Q: What does ωB97M-V/C-PCM//B3LYP-D4 give for the aqueous cleavage of the Hf-N bond of HfF3-NHHf(OH)3 (a cluster model of the oxidised surface of a nitride of Hf) by F⁻ (3 further explicit waters, etchant at 1 mol/L, a path on which the metal first binds the new group) (remark: this method missed its lab check; includes the metal's uptake of water; the metal may hold too few waters; forms with a further bridge, which can be much lower, were left out)?
A: The Gibbs energy of the reactant complex relative to the separated reactants (25 °C) is -217.3 kJ/mol, the Gibbs energy of the first transition state relative to the separated reactants (Hf-F forms, 25 °C) is -202.6 kJ/mol, the Gibbs energy of the intermediate relative to the separated reactants (with the bond whole and a new group other than water on the metal, 25 °C) is -309.5 kJ/mol, the Gibbs energy of the second transition state relative to the separated reactants (Hf-N breaks, 25 °C) is -194.5 kJ/mol and the Gibbs energy of the product complex relative to the separated reactants (25 °C) is -314.1 kJ/mol.

Q: What does ωB97M-V/SMD//B3LYP-D4 give for the aqueous cleavage of the Ge-H bond of GeH3-H by HF2⁻ with NH4⁺ (3 further explicit waters, etchant at 1 mol/L, its parts already together, direct path with no adduct) (remark: this method missed its lab check)?
A: The Gibbs energy of the reactant complex relative to the separated reactants (25 °C) is 29.5 kJ/mol, the Gibbs energy of the transition state relative to the separated reactants (Ge-F forms, Ge-H breaks and H transfer, 25 °C) is 127.5 kJ/mol and the Gibbs energy of the product complex relative to the separated reactants (25 °C) is 14.1 kJ/mol.

Task: estimate the ωB97M-V/SMD//B3LYP-D4 result for Ga–O bond cleavage in Ga(OH)2(H2O)-OGa(OH)2(H2O) (a cluster model of Ga2O3) by HCl in aqueous solution (route starting with metal binding of the new group, in 1 M pre-associated etchant with 3 extra explicit solvent waters) (remark: this method missed its lab check; includes the metal's uptake of water; the metal may hold too few waters; forms with a further bridge, which can be much lower, were left out).
Answer: Gibbs energy of the reactant complex relative to the separated reactants (25 °C) -46.2 kJ/mol, Gibbs energy of the first transition state relative to the separated reactants (Ga-Cl forms and H transfer, 25 °C) -37.9 kJ/mol and Gibbs energy of the product complex relative to the separated reactants (25 °C) -38.7 kJ/mol

Q: What does LC-ωPBE-D3(BJ)/SMD//B3LYP-D4 give for the SiF3-C2H5 cluster (modelling a low-k film, as deposited or after a plasma) undergoing Si-C bond cleavage by HF2⁻ in water (3 additional explicit water molecules, 1 M etchant, associative mechanism) (remark: this method missed its lab check)?
A: The Gibbs energy of the reactant complex relative to the separated reactants (25 °C) is 29.3 kJ/mol, the Gibbs energy of the first transition state relative to the separated reactants (Si-F forms, 25 °C) is 39.3 kJ/mol, the Gibbs energy of the first intermediate relative to the separated reactants (adduct, 25 °C) is 12.5 kJ/mol, the Gibbs energy of the second transition state relative to the separated reactants (Si-F forms and H transfer, 25 °C) is 47.4 kJ/mol, the Gibbs energy of the second intermediate relative to the separated reactants (adduct, 25 °C) is 46.3 kJ/mol and the Gibbs energy of the third transition state relative to the separated reactants (Si-C breaks and H transfer, 25 °C) is 121.0 kJ/mol.

Task: estimate the ωB97M-V/C-PCM//B3LYP-D4 result for the aqueous cleavage of the Si-C bond of Si(OH)F2-CH2SiH3 (a cluster model of SiC or SiCO) by F⁻ with NH4⁺ (associative route in 1 M pre-associated etchant with 3 extra explicit solvent waters) (remark: this method missed its lab check).
Answer: Gibbs energy of the reactant complex relative to the separated reactants (25 °C) 14.0 kJ/mol, Gibbs energy of the first transition state relative to the separated reactants (Si-F forms, 25 °C) 27.2 kJ/mol, Gibbs energy of the intermediate relative to the separated reactants (adduct, 25 °C) 5.9 kJ/mol, Gibbs energy of the second transition state relative to the separated reactants (Si-O forms, Si-C breaks and H transfer, 25 °C) 136.2 kJ/mol and Gibbs energy of the product complex relative to the separated reactants (25 °C) -96.5 kJ/mol

Q: What does ωB97M-V/C-PCM//B3LYP-D4 give for the aqueous-phase oxidation of InCl2(H2O)-NH2 (a model cluster for InN) with H2O2 at the In-N bond (stepwise oxidation mechanism, 3 additional explicit waters, etchant concentration 1 mol/L) (remark: this method missed its lab check; includes the metal's uptake of water; the metal may hold too few waters)?
A: The Gibbs energy of the reactant complex relative to the separated reactants (25 °C) is -21.6 kJ/mol and the Gibbs energy of the first transition state relative to the separated reactants (In-O forms and H transfer, 25 °C) is 17.9 kJ/mol.

Task: estimate the LC-ωPBE-D3(BJ)/SMD//B3LYP-D4 result for Si(OSiH3)(SiH3)2-H + H2O (aq, NH3-assisted), Si-H bond cleavage (native oxide of Si cluster) (3 additional explicit water molecules, 1 M etchant, associative mechanism) (remark: this method missed its lab check).
Answer: Gibbs energy of the reactant complex relative to the separated reactants (25 °C) 29.5 kJ/mol, Gibbs energy of the first transition state relative to the separated reactants (Si-O forms and H transfer, 25 °C) 42.0 kJ/mol, Gibbs energy of the intermediate relative to the separated reactants (adduct, 25 °C) 35.5 kJ/mol, Gibbs energy of the second transition state relative to the separated reactants (Si-H breaks and H transfer, 25 °C) 64.7 kJ/mol and Gibbs energy of the product complex relative to the separated reactants (25 °C) -59.1 kJ/mol

Q: What does ωB97M-V/C-PCM//B3LYP-D4 give for the Si-H bond cleavage of cluster SiH(GeH3)2-H (SiGe model) by OH⁻(aq) with N(CH3)4⁺(aq) (associative route in 1 M pre-associated etchant with 3 extra explicit solvent waters) (remark: this method missed its lab check)?
A: The Gibbs energy of the reactant complex relative to the separated reactants (25 °C) is 37.7 kJ/mol, the Gibbs energy of the first transition state relative to the separated reactants (Si-O forms, 25 °C) is 36.9 kJ/mol, the Gibbs energy of the first intermediate relative to the separated reactants (adduct, 25 °C) is 2.3 kJ/mol, the Gibbs energy of the second intermediate relative to the separated reactants (with the bond broken and a new group on the center, 25 °C) is 43.2 kJ/mol and the Gibbs energy of the product complex relative to the separated reactants (25 °C) is -70.1 kJ/mol.

Task: estimate the ωB97M-V/C-PCM//B3LYP-D4 result for the aqueous cleavage of the Si-O bond of Si(OH)3-OAs(OH)2 (a cluster model of arsenic-doped oxide) by two HF (associative route in 1 M pre-associated etchant with 3 extra explicit solvent waters) (remark: this method missed its lab check).
Answer: Gibbs energy of the reactant complex relative to the separated reactants (25 °C) 22.4 kJ/mol, Gibbs energy of the first transition state relative to the separated reactants (Si-F forms, 25 °C) 53.5 kJ/mol, Gibbs energy of the first intermediate relative to the separated reactants (adduct, 25 °C) 26.6 kJ/mol, Gibbs energy of the second transition state relative to the separated reactants (2 H transfers, 25 °C) 52.6 kJ/mol, Gibbs energy of the second intermediate relative to the separated reactants (adduct, 25 °C) 39.0 kJ/mol and Gibbs energy of the third transition state relative to the separated reactants (Si-O breaks, 25 °C) 45.2 kJ/mol

Task: estimate the PBE0-D3(BJ)/SMD//B3LYP-D4 result for the oxidation of the Si–Ge bond in SiH(GeH3)(OH)-GeH3 (a cluster model of SiGe) by aqueous H2O2 in the presence of HCl (stepwise oxidation mechanism, with 3 additional explicit waters, etchant as a preformed complex at 1 M) (remark: this method missed its lab check).
Answer: Gibbs energy of the reactant complex relative to the separated reactants (25 °C) 12.2 kJ/mol, Gibbs energy of the first transition state relative to the separated reactants (Si-O forms and H transfer, 25 °C) 46.7 kJ/mol, Gibbs energy of the intermediate relative to the separated reactants (adduct, 25 °C) 43.9 kJ/mol, Gibbs energy of the second transition state relative to the separated reactants (Ge-O forms, Si-Ge breaks, O-O breaks and H transfer, 25 °C) 81.4 kJ/mol and Gibbs energy of the product complex relative to the separated reactants (25 °C) -433.0 kJ/mol

Task: estimate the ωB97M-V/C-PCM//B3LYP-D4 result for Si–Br bond scission by OH⁻(aq) in the Si(SiH3)3–Br cluster representing a halogen-etched Si surface (microsolvated by 2 additional H2O, c(etchant) = 1 mol/L, direct path without an adduct) (remark: this method missed its lab check).
Answer: Gibbs energy of the reactant complex relative to the separated reactants (25 °C) 33.7 kJ/mol and Gibbs energy of the product complex relative to the separated reactants (25 °C) -119.6 kJ/mol

Q: What does ωB97M-V/SMD//B3LYP-D4 give for Si-Si bond cleavage in Si(SiH3)F2-SiH3 (a cluster model of silicon) by OH⁻ in aqueous solution (microsolvated with 1 extra H2O, 1 mol·L⁻¹ etchant, associative (via adduct)) (remark: this method missed its lab check; with so few waters the separated reactants lie too high, so the etchant seems too reactive)?
A: The Gibbs energy of the reactant complex relative to the separated reactants (25 °C) is 28.3 kJ/mol, the Gibbs energy of the intermediate relative to the separated reactants (adduct, 25 °C) is -86.2 kJ/mol, the Gibbs energy of the second transition state relative to the separated reactants (Si-Si breaks and H transfer, 25 °C) is -47.2 kJ/mol and the Gibbs energy of the product complex relative to the separated reactants (25 °C) is -197.5 kJ/mol.

Q: What does PBE0-D3(BJ)/SMD//B3LYP-D4 give for Si-O scission by HO2⁻(aq) (no O-O scission in the anion, SiO2 modeled as the cluster Si(OH)F2-OSi(OH)3) (3 additional explicit water molecules, 1 M etchant, associative mechanism) (remark: this method missed its lab check)?
A: The Gibbs energy of the reactant complex relative to the separated reactants (25 °C) is -52.8 kJ/mol, the Gibbs energy of the first transition state relative to the separated reactants (Si-O forms and H transfer, 25 °C) is -12.8 kJ/mol, the Gibbs energy of the first intermediate relative to the separated reactants (adduct, 25 °C) is -43.5 kJ/mol, the Gibbs energy of the second transition state relative to the separated reactants (Si-O forms, 25 °C) is 2.5 kJ/mol, the Gibbs energy of the second intermediate relative to the separated reactants (adduct, 25 °C) is -6.5 kJ/mol and the Gibbs energy of the third transition state relative to the separated reactants (3 H transfers, 25 °C) is 19.3 kJ/mol.

Task: estimate the LC-ωPBE-D3(BJ)/SMD//B3LYP-D4 result for aqueous H3PO4 attack on the Si-O bond of the Si(OH)-O corner site of a Si4O6 cage whose remaining corners carry H (model of SiO2) (3 additional explicit water molecules, 1 M etchant, associative mechanism) (remark: this method missed its lab check).
Answer: Gibbs energy of the reactant complex relative to the separated reactants (25 °C) 14.9 kJ/mol, Gibbs energy of the first transition state relative to the separated reactants (Si-O forms, 25 °C) 36.1 kJ/mol, Gibbs energy of the intermediate relative to the separated reactants (adduct, 25 °C) 25.2 kJ/mol, Gibbs energy of the second transition state relative to the separated reactants (Si-O breaks and H transfer, 25 °C) 53.7 kJ/mol and Gibbs energy of the product complex relative to the separated reactants (25 °C) -49.8 kJ/mol

Task: estimate the ωB97M-V/SMD//B3LYP-D4 result for the aqueous-phase hydrolysis of the Ga-O linkage by H3O⁺ in the GaCl2(H2O)-OGa(OH)2(H2O) cluster representing Ga2O3 (1 M etchant, +3 explicit H2O, hydrolytic cleavage) (remark: this method missed its lab check; includes the metal's uptake of water; the metal may hold too few waters; forms with a further bridge, which can be much lower, were left out).
Answer: Gibbs energy of the reactant complex relative to the separated reactants (25 °C) -19.7 kJ/mol, Gibbs energy of the transition state relative to the separated reactants (Ga-O breaks, 25 °C) 7.5 kJ/mol and Gibbs energy of the product complex relative to the separated reactants (25 °C) -6.6 kJ/mol

Task: estimate the ωB97M-V/C-PCM//B3LYP-D4 result for the aqueous cleavage of the Hf-O bond of HfF3-OHf(OH)3 (a cluster model of HfO2) by HF (3 further explicit waters, etchant at 1 mol/L, a path on which the metal first binds the new group) (remark: this method missed its lab check; includes the metal's uptake of water; the metal may hold too few waters; forms with a further bridge, which can be much lower, were left out).
Answer: Gibbs energy of the reactant complex relative to the separated reactants (25 °C) -147.8 kJ/mol, Gibbs energy of the first transition state relative to the separated reactants (Hf-F forms and H transfer, 25 °C) -116.1 kJ/mol, Gibbs energy of the intermediate relative to the separated reactants (with the bond whole and a new group other than water on the metal, 25 °C) -218.3 kJ/mol, Gibbs energy of the second transition state relative to the separated reactants (Hf-O breaks, 25 °C) -145.3 kJ/mol and Gibbs energy of the product complex relative to the separated reactants (25 °C) -171.3 kJ/mol

Q: What does ωB97M-V/C-PCM//B3LYP-D4 give for the aqueous cleavage of the Si-Si bond of SiF-Si at a corner of a ten-atom cage cut from silicon and capped with H, as on a (111) face (a cluster model of silicon) by F⁻ with NH4⁺ (associative route in 1 M pre-associated etchant with 3 extra explicit solvent waters) (remark: this method missed its lab check)?
A: The Gibbs energy of the reactant complex relative to the separated reactants (25 °C) is 39.9 kJ/mol, the Gibbs energy of the first transition state relative to the separated reactants (Si-F forms, 25 °C) is 40.0 kJ/mol, the Gibbs energy of the first intermediate relative to the separated reactants (adduct, 25 °C) is 28.4 kJ/mol, the Gibbs energy of the second transition state relative to the separated reactants (Si-O forms and Si-Si breaks, 25 °C) is 76.7 kJ/mol, the Gibbs energy of the second intermediate relative to the separated reactants (with the bond broken and a new group on the center, 25 °C) is 69.9 kJ/mol and the Gibbs energy of the third transition state relative to the separated reactants (H transfer, 25 °C) is 70.6 kJ/mol.

Task: estimate the r2SCAN-D4/SMD//B3LYP-D4 result for the aqueous cleavage of the Ge-H bond of GeH2(GeH3)-H (a cluster model of germanium) by F⁻ with NH4⁺ (3 further explicit waters, etchant at 1 mol/L, its parts already together, direct path with no adduct) (remark: this method missed its lab check).
Answer: Gibbs energy of the reactant complex relative to the separated reactants (25 °C) 29.0 kJ/mol, Gibbs energy of the transition state relative to the separated reactants (Ge-F forms, Ge-H breaks and H transfer, 25 °C) 132.2 kJ/mol and Gibbs energy of the product complex relative to the separated reactants (25 °C) 43.7 kJ/mol

Q: What does r2SCAN-D4/SMD//B3LYP-D4 give for the H3PO4-aided Si-O hydrolysis step in aqueous etching of Zr silicate (cluster model SiF3-OZr(OH)3) (3 additional explicit water molecules, 1 M etchant, associative mechanism) (remark: this method missed its lab check; includes the metal's uptake of water; the metal may hold too few waters; forms with a further bridge, which can be much lower, were left out)?
A: The Gibbs energy of the reactant complex relative to the separated reactants (25 °C) is -45.0 kJ/mol, the Gibbs energy of the first transition state relative to the separated reactants (Si-O forms and 2 H transfers, 25 °C) is -26.4 kJ/mol, the Gibbs energy of the first intermediate relative to the separated reactants (adduct, 25 °C) is -47.9 kJ/mol, the Gibbs energy of the second transition state relative to the separated reactants (H transfer, 25 °C) is -34.0 kJ/mol, the Gibbs energy of the second intermediate relative to the separated reactants (adduct, 25 °C) is -34.6 kJ/mol and the Gibbs energy of the third transition state relative to the separated reactants (Si-O breaks, 25 °C) is -12.8 kJ/mol.

Q: What does ωB97M-V/C-PCM//B3LYP-D4 give for the aqueous oxidation of the Si-Si bond of Si(OH)3-SiH2BH3⁻ (a cluster model of boron-doped silicon) by H2O2 (oxidation in a single elementary step, 1 molar etchant, 3 more waters included explicitly) (remark: this method missed its lab check)?
A: The Gibbs energy of the reactant complex relative to the separated reactants (25 °C) is 15.7 kJ/mol, the Gibbs energy of the transition state relative to the separated reactants (2 Si-O bonds form, Si-Si breaks, O-O breaks and 3 H transfers, 25 °C) is 130.2 kJ/mol and the Gibbs energy of the product complex relative to the separated reactants (25 °C) is -540.2 kJ/mol.

Task: estimate the ωB97M-V/SMD//B3LYP-D4 result for the aqueous cleavage of the Zn-S bond of Zn(OH)(H2O)2-SH (a cluster model of ZnS) by OH⁻ (3 further explicit waters, etchant at 1 mol/L, hydrolysis) (remark: this method missed its lab check; includes the metal's uptake of water; the metal may hold too few waters).
Answer: Gibbs energy of the reactant complex relative to the separated reactants (25 °C) -29.0 kJ/mol, Gibbs energy of the transition state relative to the separated reactants (Zn-O forms and Zn-S breaks, 25 °C) 29.9 kJ/mol and Gibbs energy of the product complex relative to the separated reactants (25 °C) 19.1 kJ/mol

Q: What does r2SCAN-D4/SMD//B3LYP-D4 give for the aqueous cleavage of the Si-H bond of SiH3-H by F⁻ with NH4⁺ (3 further explicit waters, etchant at 1 mol/L, its parts already together, associative path) (remark: this method missed its lab check)?
A: The Gibbs energy of the reactant complex relative to the separated reactants (25 °C) is 25.3 kJ/mol, the Gibbs energy of the first transition state relative to the separated reactants (Si-F forms, 25 °C) is 63.7 kJ/mol, the Gibbs energy of the intermediate relative to the separated reactants (adduct, 25 °C) is 51.7 kJ/mol, the Gibbs energy of the second transition state relative to the separated reactants (Si-H breaks and H transfer, 25 °C) is 75.0 kJ/mol and the Gibbs energy of the product complex relative to the separated reactants (25 °C) is -27.4 kJ/mol.

Task: estimate the LC-ωPBE-D3(BJ)/SMD//B3LYP-D4 result for the aqueous cleavage of the Si-C bond of Si(OH)2-CH2 in the ring Si(OH)2CH2(SiH2CH2) (a cluster model of SiC or SiCO) by acid hydrolysis with H3O⁺ (3 further explicit waters, etchant at 1 mol/L, direct path with no adduct) (remark: this method missed its lab check; probably too high, as the hydronium must stay beside the bond).
Answer: Gibbs energy of the reactant complex relative to the separated reactants (25 °C) 36.5 kJ/mol, Gibbs energy of the transition state relative to the separated reactants (Si-O forms, Si-C breaks and H transfer, 25 °C) 117.2 kJ/mol and Gibbs energy of the product complex relative to the separated reactants (25 °C) -127.8 kJ/mol

Q: What does ωB97M-V/SMD//B3LYP-D4 give for the aqueous oxidation of the Si-Si bond of SiF3-SiH(SiH3)2 (a cluster model of silicon) by peracetic acid (3 further explicit waters, etchant at 1 mol/L, multistep oxidation) (remark: this method missed its lab check)?
A: The Gibbs energy of the reactant complex relative to the separated reactants (25 °C) is 23.3 kJ/mol, the Gibbs energy of the first transition state relative to the separated reactants (Si-O forms and H transfer, 25 °C) is 30.8 kJ/mol, the Gibbs energy of the intermediate relative to the separated reactants (adduct, 25 °C) is 22.7 kJ/mol, the Gibbs energy of the second transition state relative to the separated reactants (2 Si-O bonds form, Si-Si breaks and O-O breaks, 25 °C) is 48.9 kJ/mol and the Gibbs energy of the product complex relative to the separated reactants (25 °C) is -506.7 kJ/mol.